DFT results

Within SevenNet-l3i5 (machine-learned potential), HfIrCo₄ (F4̄3m, no. 216) is found to have a V/N of 13.0 Å^3/atom.
Within r2SCAN meta-GGA, Sn₄SiGe₅ (Imm2, no. 44) is found to have an average DOS within approximately ±0.2 eV of the Fermi level of 0.048 states/eV per atom.
Within r2SCAN meta-GGA, zinc-blende beryllium sulfide (F4̄3m, no. 216) is found to have a density ρ of 2.364 g/cm^3, an average nearest-neighbor distance of 2.108 Å, a lattice parameter along the a axis of 4.869 Å and a smallest separation between any beryllium atom and another atom of 2.108 Å. In experiments on it, the density is 2.36 g/cm³ (ZnS type) and a = 4.85 Å (zincblende, 298 K).
TiTaAlC (P6₃mc, no. 186) was studied in PET-OMat-S (machine-learned potential), where its V/N equals 14.3 Å^3/atom.
Within HSE06 hybrid DFT, Ca2CoO3 (Immm) is found to have a frequency of the lowest Γ-point optical mode (negative values denote imaginary frequencies) of 160.4 cm⁻¹.
Sr₂OS (R3̄m, no. 166) was studied in MACE-MPA-0 (machine-learned potential), where its V/N equals 22.2 Å^3/atom.
TiNbRu3Al (Amm2) was studied in DFT (PBEsol), where its frequency of the lowest Γ-point optical mode (negative values denote imaginary frequencies) equals 133.1 cm⁻¹, its λe-ph equals 0.143 and its electronic mean free path ℓ at room temperature equals 26.60 nm.
Within DFT (PBEsol), MgZrCo (Cmcm, no. 63) (at 6 GPa) is found to have a frequency of the lowest Γ-point optical mode (negative values denote imaginary frequencies) of 100.1 cm⁻¹.
Within DFT (PBEsol), CdZn₃SSe₃ (Cm, no. 8) is found to have a K0 of 64 GPa.
Within r2SCAN meta-GGA, BaSr2La (P4/mmm) is found to have a frequency of the lowest Γ-point optical mode (negative values denote imaginary frequencies) of 38.73 cm⁻¹.
strontium zinc oxide (SrZnO₂) (P3₁21, no. 152) was studied in HISS (remark: without LO-TO splitting), where its highest optical phonon frequency at Γ equals 670 cm⁻¹.
Within HSE06 hybrid DFT, Li2CdSiSe2Te2 (C2) is found to have a computed Eg (direct) of 2.469 eV and a direction-averaged hole mass mh (harmonic mean) of 1.126 m_e.
Within DFT (PBEsol), Ni₂PdGe (P4/mmm, no. 123) is found to have a C13 of 167.0 GPa, a C33 of 283.6 GPa, a C44 of 109.9 GPa, a Poisson's ratio (Voigt–Reuss–Hill average) of 0.322, a longitudinal wave velocity of the polycrystalline aggregate of 5.609 km/s and a polycrystalline shear wave velocity of 2.872 km/s.
Fr2LuAgBr6 (Fm-3m) (-0.75% uniaxial strain along [110]) was studied in r2SCAN+D3(BJ)-ATM (remark: without LO-TO splitting), where its highest optical phonon frequency at Γ equals 189 cm⁻¹.
Rh₂CoAl₃ (P4/mmm, no. 123) was studied in HISS, where its computed E_gap equals 0.00 eV.
LuSi₂NbO₈ (I4̄m2, no. 119) was studied in DFT (PBEsol) (remark: doubtful), where its electron effective mass m* equals 2.07 m_e.
Within vdW-DF3-opt1, Li₂AuAs (P6₃/mmc, no. 194) is found to have an E_form of -0.57 eV/atom.
Within r2SCAN meta-GGA, Lu₂InSe (R3̄m, no. 166) (on the lattice of Sc2InSe) is found to have a (ρλ)_ab of 17.48 10⁻¹⁶ Ω m² and a (ρλ)_c of 16.37 10⁻¹⁶ Ω m².
Within DFT (PBEsol), CsK2In2I5 (C2/m) is found to have an E_form of -1.20 eV/atom.
Within PET-OMAD-S (machine-learned potential), La₂AgGa₃ (P3m1, no. 156) is found to have a K0 of 62 GPa.
Within PET-OMat-S (machine-learned potential), MgCuNiAl (F-43m) is found to have a longitudinal wave velocity of the polycrystalline aggregate of 5.781 km/s, a polycrystalline shear wave velocity of 3.138 km/s and a ΘD (elastic) of 438.0 K.
Within rev-vdW-DF2, Tl₃Ga₃S₃Te₂Se (P31m, no. 157) (remark: doubtful: it includes the strain energy of another functional's geometry) is found to have an E_form of -0.25 eV/atom.
Pb₇SnS₈ (Fm3̄m, no. 225) was studied in HSE06 hybrid DFT, where its computed E_gap equals 0.40 eV.
Within DFT (PBEsol), FeMoAl (P3̄m1, no. 164) (remark: not the ground state) is found to have a K0 of 196 GPa.
zinc sulfide (ZnS) (P6₃mc, no. 186) (+0.5% uniaxial strain along [1-100]) was studied in PET-OMAD-S (machine-learned potential), where its strain-induced change in total energy equals 0.141 meV per atom and its uniaxial stress σ (positive in tension) equals 0.475 GPa.
Cs₄RbCuO₂Se (P4/mmm, no. 123) was studied in DFT (PBEsol), where its E_form equals -1.07 eV/atom.
TiCoAl₂ (P4/mmm, no. 123) was studied in DFT (PBEsol), where its E_form equals -0.40 eV/atom.
Within DFT (PBEsol), Zr2Si2TeSe (P4mm) is found to have a K0 of 86 GPa.
AgMg2GaO4 (I-42m) was studied in DFT-LDA, where its V/N equals 12.2 Å^3/atom.
La₂BiO₂ (I4/mmm, no. 139) (+3.38% shear strain between [001] and [100]) was studied in HSE06 hybrid DFT, where its computed E_gap equals 0.00 eV.
Cd₅HgTe₆ (P31m, no. 157) was studied in PET-OMat-S (machine-learned potential), where its V/N equals 36.5 Å^3/atom.
WTiAl₁₀ (P312, no. 149) was studied in HSE06 hybrid DFT, where its frequency of the lowest Γ-point optical mode (negative values denote imaginary frequencies) equals 129.4 cm⁻¹.